PBEsol gives a (001)-oriented surface of Sc3BiTe2 in Immm (6.2 Å thick film) an average DOS within approximately ±0.2 eV of the Fermi level of 0.619 states/eV per atom.

PBEsol gives the (100) surface of SrZn2Ge2 in P4/nmm (8.7 Å film) an E_surf of 0.83 J m-2.

HSE06 gives an Ir atom occupying a Pb lattice site (IrPb) in galena (PbS) in Fm-3m (12.5% Ir substitution) a calculated E_gap (HOMO-LUMO) of 0.000 eV.

HSE06 predicts that a (110)-oriented surface of MnRuNiAl in F-43m (8.2 Å thick film) has a calculated band gap of 0.00 eV.

HSE06 predicts that a (110)-oriented surface of MgAu8Ga2 in C2/m (7.7 Å thick film) (remark: doubtful: it includes the strain energy of another functional's geometry) has an E_surf of 0.93 J m-2.

r2SCAN+SOC gives SrCa3Ir2Au2In8 in Cm (remark: doubtful: it includes the strain energy of another functional's geometry) a formation energy of -0.60 eV atom⁻¹.

r²SCAN gives a slab model of the (001) surface of Zr3Se4 (approximately 12 Å thick, with S on the outermost Se sites) an average DOS within approximately ±0.2 eV of the Fermi level of 0.312 states/eV per atom.

MS-PBEl predicts that a (10-10)-oriented surface of TaWN in P31m (18.0 Å thick film) (remark: doubtful: it includes the strain energy of another functional's geometry) has an E_surf of 2.51 J m-2.